Calculated properties

| Formula | Space group | System | Theory | Result |
|---|---|---|---|---|
| americium trichloride (AmCl3) | P6_3/m, no. 176 | - | PBEsol+SOC | largest spin moment on one atom 5.641 μB; largest orbital moment on one atom, in size 1.769 μB |
| Zr2WTiTe8 | P-1, no. 2 | Sc_{Zr}, 1 in 6 | OFR2 | density of states within about 0.4 eV of the Fermi level 0.518 states/eV per atom |